r²SCAN gives Co_Al at the RhAl(110)/α-quartz SiO2(0001) coincidence interface with O-terminated SiO2 (most open Al site substituted (one solute per 1.25 nm²), 10:6 commensurate cells, misorientation 0°, SiO2 strains 0.9% and -1.1%) (remark: not checked against measurements; an idealized interface, with no sites tried inside the SiO2; the partner has distorted) a bulk-to-segregation-site energy difference for the solute, substitutional in bulk RhAl as reference (negative = exothermic segregation) of 0.72 eV.